According to DFT (r2SCAN), GaNi3Te2 (0001) (P6_3/mmc) (spin-unpolarized) has a work function Φ of 4.38 eV.